Simulation summary

[optB86b-vdW on r2SCAN geometries] NiSi2 (space group Fm-3m), Ru diffusion via vacancies, Ni-site substitutional–vacancy pair, vacancy also on the Ni site (remark: not checked against measurements; an upper bound; activation energies built on it missed their lab check): E_m (3D) = 3.70 eV, highest saddle-point energy for solute jumps, relative to the most stable solute–vacancy pair = 3.70 eV
[LC-ωPBE-D3(BJ)/SMD//B3LYP-D4] oxidation of the Si-Si bond of SiHF-Si by H2O2 with HF in water, on an edge of a ten-atom silicon cage capped with H as on a (100) face (cluster model), 3 additional explicit water molecules, 1 M preassociated etchant, stepwise oxidation (remark: this method missed its lab check): G(reactant complex) − G(separated reactants) at 25 °C = 21.8 kJ mol⁻¹, ΔG_TS1 referenced to the separate reactants (Si–O bond making and H transfer, T = 25 °C) = 46.1 kJ mol⁻¹, free energy of the adduct intermediate relative to the isolated reactants at 25 °C = 43.8 kJ mol⁻¹, Gibbs free energy change from the separate reactants to transition state 2 (Si–O bond formation, Si–Si and O–O bond rupture, H transfer) at 25 °C = 84.1 kJ mol⁻¹, G_rel of the product complex (25 °C, reference: infinitely separated reactants) = -470.5 kJ mol⁻¹
[HSE06 on r2SCAN geometries] amorphous 1:1:2 indium-gallium-zinc oxide, Zn atom (bonded to 5 O; 3.84 Å from the defect) at an O vacancy (charge +2; the missing O was bonded to 2 Ga and 1 Zn; nearest metals Zn at 2.6 Å, Ga at 2.9 Å, Ga at 3.0 Å, Zn at 3.1 Å and Zn at 3.2 Å) (remark: such values missed their lab check; a learned potential made the glass; includes a lasting rearrangement of the glass): ⁶⁷Zn quadrupole coupling constant (C_Q) = 29.9 MHz
[PBEsol on HSE06 geometries] MgO (space group Fm-3m), Ga on Mg's site, charge 0, spin 1/2, about Oh symmetry, nucleus: Mg with 6 O at 2.10 to 2.11 Å, 2.99 Å from the atom with the most spin, mean of 12 alike (remark: this charge is never the stable one): e²qQ/h for ²⁵Mg = 1.00 MHz, ∫(ρ↑ − ρ↓) dV over the atom's Voronoi cell = 0.002 electrons
[GGA-PBEsol] 8-formula-unit CaTiO3 perovskite supercell with 2 Na substituted for Ca and 2 Ta for Ti, space group P1, single quasi-random configuration, relaxed stress-free cell, referred to pseudocubic axes a ≤ b ≤ c (remark: not checked against measurements; the perovskite cell's tilts and polarity may come from its cation order; includes local shifts around the defects): mean polar displacement Δ_Ti along a = 0.004 Å, site-averaged Ti polar displacement δ_b = 0.028 Å, polar displacement parallel to c averaged over titanium sites = 0.108 Å
[transition-state theory with Eckart tunneling on PBE0-D3(BJ)//ωB97X-D3(BJ)] the gas-phase ligand exchange V(N(CH3)2)4 + AlH3 → VH(N(CH3)2)3 + AlH2(N(CH3)2) (remark: not checked against measurements; overstated, as the saddle lies below the reactants; the pair may be trapped as a complex): decadic logarithm of the reaction rate constant in cm³ per molecule per second at 100 °C in the high-pressure limit = -10.8, decadic logarithm of the reaction rate constant in cm³ per molecule per second at 200 °C in the high-pressure limit = -11.2, decadic logarithm of the reaction rate constant in cm³ per molecule per second at 300 °C in the high-pressure limit = -11.4, decadic logarithm of the reaction rate constant in cm³ per molecule per second at 400 °C in the high-pressure limit = -11.5
[HSE] interstitial-type O defect near the boundary of non-crystalline HfO2 on non-crystalline InGaZnO4, within amorphous InGaZnO4, 4.5 Å off interface 2, attached to 2 O in charge state q = +2, to 1 In and 2 Zn in charge state q = -2, electron chemical potential at the VBM of a-InGaZnO4, O2 molecules as reference (remark: one site in one model; the defect moves or rebonds away from this site; not converged with the cell's size; its depth differs with its charge; not checked against measurements): E^f (q = -2) = 4.96 eV
[HSE06 on r2SCAN geometries] amorphous In-Ga-Zn oxide (In:Ga:Zn = 1:2:1), O atom (neighbours Ga at 1.84 Å (which has 3 O), Ga at 1.86 Å (4 O), Zn at 2.05 Å (5 O); 2.75 Å from the defect) at an O vacancy holding one H (charge 0; as H on metal; the missing O was bonded to 2 Ga and 1 Zn; nearest metals Ga at 1.7 Å, Ga at 1.9 Å, Zn at 2.6 Å, Ga at 3.0 Å and Ga at 3.2 Å) (remark: a learned potential made the glass; it may ionize in a larger cell; this form is never the stable one in HSE06): s-orbital spin population in the atom's PAW sphere = 0.005 electrons, p component of the local spin magnetization in the PAW sphere = 0.050 electrons